{"compound": "bare Ru(0001)", "system": "tricarbonyl(trimethylenemethane)ruthenium adsorbed on a full inhibitor layer of N,N-dimethylaniline (bound by PhNMe2 → C8H10N* + ½ H2; 1.9 per nm²), less one molecule per cell,, 1.57 nm² cell", "method": "transition-state theory on optB88-vdW//r2SCAN+rVV10", "remark": "not checked against measurements; with estimated vibrations", "Arrhenius activation energy of molecular desorption (250 °C) [eV]": 0.79, "log10 of the rate constant of molecular desorption in s⁻¹ (150 °C)": 8.7, "log10 of the rate constant of molecular desorption in s⁻¹ (250 °C)": 10.5, "log10 of the rate constant of molecular desorption in s⁻¹ (350 °C)": 11.8}
{"compound": "(111) surface of CaF2", "system": "simulation cell with a 1.52 nm² cross-section parallel to the surface", "method": "HSE06-D3(BJ)//r2SCAN+rVV10", "highest occupied level of the slab (relative to vacuum) [eV]": -9.56, "lowest unoccupied level of the slab (relative to vacuum) [eV]": -0.93}
{"compound": "tetragonal HfO2 (P42/nmc)", "system": "in-plane lattice fixed to the polar phase's (101) plane at +3% biaxial strain, most stable orientation of this phase", "method": "r2SCAN+rVV10", "remark": "the tetragonal cell is distorted, and is tetragonal only on average", "density [g/cm³]": 10.371, "effective polar phonon frequency [cm-1]": 272}
{"compound": "non-crystalline InGaZnO4 formed by cooling at 270 kelvin per picosecond", "system": "O atom (bonded to 1 In, 1 Ga and 2 Zn; 3.43 Å from the defect) at interstitial H (charge +1; as a hydroxyl; nearest metals Ga at 2.4 Å, Zn at 2.4 Å, Zn at 2.6 Å, Zn at 2.9 Å and Zn at 3.2 Å)", "method": "r2SCAN meta-GGA", "remark": "not checked against measurements; a learned potential made the glass; without the cell's charged background, about 0.2 eV higher per unit of positive charge; with the core hole its sign may differ", "initial-state O 1s binding-energy shift (relative to its element's mean in the defect-free film) [eV]": 0.21, "initial-state O 1s binding-energy shift (relative to the same atom without the defect) [eV]": 0.05}
{"compound": "Zn single atom on pristine 1T-phase HfS2 monolayer, free-standing", "method": "r2SCAN+rVV10", "remark": "not checked against measurements; may not be converged", "barrier to pass through the sheet from where it lands [eV]": 3.42}
{"compound": "amorphous oxide with a metal composition of In:Ga:Zn = 1:1:2", "system": "Ga atom (bonded to 4 O; 3.83 Å from the defect) at an O vacancy (charge 0; the missing O was bonded to 1 Ga and 3 Zn; nearest metals Ga at 1.4 Å, Zn at 1.7 Å, Zn at 2.0 Å, Zn at 2.2 Å and In at 2.9 Å)", "method": "r2SCAN meta-GGA", "remark": "such values missed their lab check; a learned potential made the glass", "quadrupole coupling C_Q of ⁷¹Ga [MHz]": -13.8, "field-gradient asymmetry η": 0.67}
{"compound": "gaseous Ru(C2H4)", "system": "name: (ethylene)ruthenium", "method": "binary-encounter-Bethe (BEB) theory on Hartree-Fock orbitals with an ωB97M-V threshold", "remark": "not checked against measurements; Hartree-Fock's electronic state may differ from DFT's", "total electron-impact ionization cross section at 50 eV [Å²]": 12.6, "total electron-impact ionization cross section at 70 eV [Å²]": 12.9, "total electron-impact ionization cross section at 100 eV [Å²]": 12.4, "total electron-impact ionization cross section at 200 eV [Å²]": 9.78, "total electron-impact ionization cross section at 500 eV [Å²]": 5.74, "total electron-impact ionization cross section at 1000 eV [Å²]": 3.48}
{"compound": "zinc-blende GeSi", "space_group": "F-43m", "system": "Nb on Si's site", "method": "r2SCAN with HSE06 band edges", "remark": "unreliable, as a larger cell changes the relaxation energy greatly", "mean phonon energy (electron capture at charge 0) [meV]": 15}
{"compound": "S-substitutional As in freestanding ML 2H-WS2", "method": "HSE06 hybrid DFT", "remark": "a lower bound, as the guest's own compounds aren't counted; not checked against measurements", "formation energy when neutral (W-rich, with As from solid As) [eV]": 1.04, "formation energy when neutral (S-rich, with As from solid As) [eV]": 2.41}
{"compound": "wz-GaN with a cation-site La concentration of 8.33%", "system": "(0001) layer, +3% biaxial strain, one quasi-random Ga44La4N48 structure, lowest polarization-inversion path found with no constraint on the path, 48 formula units", "method": "r2SCAN+rVV10", "volume per cation site (at the transition state) [Å³]": 25.31, "c/a ratio (at the transition state)": 1.561, "calculated band gap (at the transition state) [eV]": 1.7}
{"compound": "diamond cubic silicon", "system": "substitutional N atom next to interstitial N, charge 0, atom: Si with 2 N at 1.77 Å and 2 Si at 2.50 Å, part of the defect", "method": "HSE06 ΔSCF on r2SCAN geometries", "remark": "such values missed their lab check; one k-point can split like atoms by about 0.3 eV; the frozen core may make Si's shifts 10 to 20% too large", "core-level Si 2p binding-energy shift (relative to the perfect crystal) [eV]": 1.39}
{"compound": "amorphous oxide with a metal composition of In:Ga:Zn = 1:3:2", "system": "O atom (bonded to 1 In, 1 Ga and 1 Zn; 3.20 Å from the defect) at interstitial H (charge -1; as a hydroxyl; nearest metals Ga at 2.4 Å, Ga at 2.4 Å, In at 2.6 Å, In at 2.6 Å and Ga at 3.0 Å)", "method": "r2SCAN meta-GGA", "remark": "not checked against measurements; a learned potential made the glass; it may ionize in a larger cell; metals trap two of the electrons, and in HSE06 such forms are almost never as stable as charge +1; without the cell's charged background, about 0.2 eV higher per unit of positive charge; with the core hole its sign may differ", "initial-state O 1s binding-energy shift (relative to its element's mean in the defect-free film) [eV]": 0.03, "initial-state O 1s binding-energy shift (relative to the same atom without the defect) [eV]": -0.05}